Simulation summary

r2SCAN+rVV10 predicts that one W atom on free-standing pristine monolayer 1H-WSe2, at 4% biaxial tension (at the transition state for passing through) (remark: the spin state depends on the k-mesh; the top is a crossing of two electronic states) has a Hirshfeld magnetic moment of W of 3.18 μ_B and a net spin moment of 4 μ_B.

ωB97M-V//ωB97X-D3(BJ) predicts that gaseous Ti(OEt)2 (name: diethoxotitanium) has a change in cation energy upon geometry optimization from the neutral structure of -0.24 eV and a negative-ion energy change on relaxing from the neutral's geometry of -0.04 eV.

rev-vdW-DF2 gives the coherent Mo/TiC(100) film-substrate system, with Mo strained to the bare substrate (remark: the same calculation in r2SCAN+rVV10 missed its lab check on wetting) a film growth energy per atom for ML 1 with unstrained bulk metal as the reference (negative sign = wetting) of 1.18 eV, an incremental formation energy per atom of layer 2 vs. unstrained bulk metal of -0.12 eV, an incremental formation energy per atom of layer 3 vs. unstrained bulk metal of 0.28 eV, a change in surface energy on adding the first monolayer, relative to the bulk metal of 2.03 J/m2 and an E_b per atom at 1 ML vs. free atoms (positive = bound) of 5.58 eV.

r2SCAN+rVV10//rev-vdW-DF2 gives Rh(cyclo[CCHCHCHCH])(ads) on rhodium (111) (remark: the same calculation in rev-vdW-DF2 missed its lab check; the slab's lower magnetic state isn't used) a formation energy E_f with respect to solid rhodium and gaseous CH4 and H2 of 6.02 eV.

DFT-r2SCAN gives an In atom (with a share of the trapped electrons; neighbours O at 2.14, 2.16 and 2.19 Å; nearest metal Zn at 2.57 Å; 2.28 Å from the defect) at an O vacancy (charge 0; the missing O was bonded to 1 In, 1 Ga and 2 Zn; nearest metals Zn at 2.1 Å, Ga at 2.2 Å, In at 2.3 Å, Zn at 2.4 Å and Zn at 3.0 Å) in low-density a-InGaZnO4 model with ρ = 4.75 g·cm⁻³ (remark: not checked against measurements; a learned potential made the glass; with the core hole its sign may differ) an initial-state In 1s core-level shift (CLS) from the mean In binding energy in the defect-free film of -0.08 eV and an initial-state In 1s core-level binding energy shift relative to the same atom in the defect-free structure of -0.19 eV.

RPBE//r2SCAN+rVV10 predicts that the reaction N-AlCl2* + NH3 → N-AlCl(NH2)* + HCl (co-reactant's ligand exchange; following N-H* + AlCl3 → N-AlCl2* + HCl; the grafted Al is bonded to one N and two NH2 of the surface) on β-Si3N4(0001) surface with 6.0 NH2/nm² and 6.0 NH/nm² (1.50 nm² cell) (remark: r2SCAN+rVV10 missed its lab check on barriers) has an activation energy from an intermediate of 0.88 eV, a TS energy vs. separated reactants of 0.83 eV, a barrier for the back reaction out of an intermediate of 0.92 eV and an effective energy barrier including the desorption step (largest climb from any state to any later state) of 1.37 eV.

DD-PBE0 gives N on O's site in amorphous In-Ga-Zn oxide (In:Ga:Zn = 1:3:2) (at an O site originally bonded to Ga at 1.85 Å, In at 2.06 Å, In at 2.12 Å, Zn at 2.47 Å) (remark: a learned potential made the glass; not checked against measurements, and a related check on crystals missed; a single hole may be bound too weakly; one site in one model) a (+/0) level's depth below the conduction band minimum of 2.29 eV, a (0/-) level's depth below the conduction band minimum of 1.47 eV, a (+/0) level relative to the valence band maximum of 1.78 eV and a (0/-) level relative to the valence band maximum of 2.61 eV.

rev-vdW-DF2//r2SCAN+rVV10 gives the etch step (*Ge)2(*SiH)SiH + F2(g) → (*Ge)(*SiH)SiHF + *GeF (F2 breaking the Si-Ge back bond; Ge in place of two of the site's Si neighbours) on dimer-reconstructed Si(100)-(2×1) surface with each dimer atom capped by one H (1.18 nm² cell) (remark: not checked against measurements) a reaction energy from the separated reactants to the product of -5.98 eV.

DFT-r2SCAN gives an In atom (with a share of the trapped electrons; neighbours O at 2.17, 2.21 and 2.30 Å; nearest metal In at 2.94 Å; 1.35 Å from the defect) at an O vacancy (charge 0; the missing O was bonded to 2 In and 1 Zn; nearest metals In at 1.4 Å, In at 2.1 Å, Zn at 2.2 Å, In at 3.2 Å and Zn at 3.3 Å) in amorphous In-Ga-Zn oxide (In:Ga:Zn = 5:1:3) (remark: a learned potential made the glass) a Δn_s in the atomic sphere relative to the same atom without the defect of 0.22.

DFT (LDA) gives tetragonal (P42/nmc) ZrO2 with Ga on 6.25% of the cation sites and F on 3.12% of the anion sites (stress-free, one quasi-random Zr30Ga2O62F2 cell) (remark: the same calculation in r2SCAN+rVV10 missed its lab check) a tr(ε^S)/3 (static, relative) of 36.2, a lowest principal static dielectric constant at constant strain of 20.0, an intermediate principal component of the static permittivity tensor (clamped) of 41.8 and an ε_max^S (static, largest principal value) of 46.9.

r2SCAN+rVV10//rev-vdW-DF2 gives SiI3CH2CHCH2 dissociation into CH2CHCH2 and SiI3 on the Si-terminated (011) surface of MnP-type RhSi (lattice axes b < a < c) (remark: the same calculation in rev-vdW-DF2 missed its lab check; a reactant or product has no intact minimum) a transition-state energy relative to the adsorbed reactant of 1.09 eV and an E_a,app (from the gas-phase reactant) of -0.56 eV.

r2SCAN-D4//ωB97X-D3(BJ) predicts that the gas-phase ion-pair formation e⁻ + SiMe3(dmae) → SiMe2(dmae)⁺ + CH3⁻ + e⁻ (dmae: 2-dimethylaminoethoxo) (remark: not checked against measurements) has a 0 K thermochemical threshold energy of 7.69 eV.